According to DFT-LDA, CdTe (+0.75% equibiaxial strain in (001)) has a wavenumber of the lowest-lying optical phonon at the Brillouin zone centre (negative if imaginary) of 149.0 cm⁻¹. At the MACE-MPA-0 (machine-learned potential) level, RuAl₂ (space group I4/mmm) (-1% equibiaxial strain in (001)) shows a wavenumber of the lowest-lying optical phonon at the Brillouin zone centre (negative if imaginary) of 234.7 cm⁻¹. At the PBE+D3 level, Al₂NP (space group R3m) (uniaxial strain ∥ [112̄0]: +0.5%) shows a wavenumber of the lowest-lying optical phonon at the Brillouin zone centre (negative if imaginary) of 154.1 cm⁻¹. At the PET-MAD-S 1.6 (machine-learned potential) level, a 2D sheet of Ga₂SeTe₂ shows a wavenumber of the lowest-lying optical phonon at the Brillouin zone centre (negative if imaginary) of -54.99 cm⁻¹.